Computed values

one Ga atom on free-standing monolayer 1H-WSe2 with O in place of one Se of the upper face, where it lands from above by r2SCAN+rVV10 (remark: the spin state depends on the k-mesh) -> atomic moment of gallium by Hirshfeld analysis 0.00 μB, total magnetisation 1 μB